DFT results

In experiments on InSe (hexagonal), the hole mass is 0.5 m_e (in the basal plane). When monoclinic InSe is calculated with LDA (VWN), the direction-averaged hole mass m_h (harmonic mean) is 0.213 m₀.

When ordered ZnS0.2Te0.8 (#160) is calculated with DFT (PBE), the electron effective mass m* is 0.10 m₀.

When Ta3Zr2HfN6 (#25) (+1% biaxial strain parallel to (010), zero out-of-plane strain) is calculated with PET-MAD-S 1.6 (machine-learned potential), the elastic strain energy is 4.303 meV atom⁻¹ and the average in-plane stress (tensile positive) is 5.946 GPa.

When Cu2BiGaO4 (P-3m1) is calculated with DFT-LDA, the lowest optical phonon frequency at Γ (imaginary shown as negative) is 22.80 cm^-1.

When fluorite HfH2 is calculated with PET-OMat-S (machine-learned potential) (remark: without LO-TO splitting), the top zone-centre optical mode is 1213 cm^-1.

When Nb2O5 (#65) (-1.2% [100] uniaxial strain) is calculated with r2SCAN meta-GGA (remark: doubtful: it includes the strain energy of another functional's geometry), the elastic strain energy is 0.136 meV atom⁻¹.

When Na4LiF5 (I4/mmm) is calculated with DFT (PBE) (remark: without LO-TO splitting), the top zone-centre optical mode is 461 cm^-1.

When MnGa2SiO6 (P-6m2) (at 9 GPa) is calculated with PET-OMat-S (machine-learned potential), the volume per atom is 10.3 Å^3/atom.

We ran EAM (force field) on Fe4CoPtNi2 (P4/mmm) and found that its volume per atom is 11.5 Å^3/atom.

We ran PBE+D3(BJ) on Ga3AlB4N4P4 (#187) (biaxially strained by +1% in the (0001) plane) (remark: doubtful: the gap is so narrow that the bands may be inverted) and found that its direction-averaged hole mass m_h (harmonic mean) is 0.241 m₀.

We ran r2SCAN meta-GGA on InGa2Al3N6 (P3m1) and found that its theoretical minimum direct energy gap is 1.759 eV.

When AuLi3O2 (#167) is calculated with DFT (PBE), the direction-averaged hole mass m_h (harmonic mean) is 1.868 m₀.

When ZnMnS2 (#8) (biaxially strained by +0.75% in the (001) plane) is calculated with DFT (PBEsol), the volume per atom is 19.7 Å^3/atom.

We ran DFT (PBEsol) on Cu3Ba2LuO6 (#123) (biaxially strained by +1% in the (110) plane) and found that its theoretical E_g is 0.00 eV.

We ran r2SCAN+D3(BJ) on MoWS2Se2 (#164) (+0.5% [1-100] uniaxial strain) and found that its volume per atom is 19.2 Å^3/atom.

We ran DFT (PBEsol) on Sr2ZrTiO6 (Pmm2) (at 6 GPa) and found that its theoretical E_g is 2.43 eV.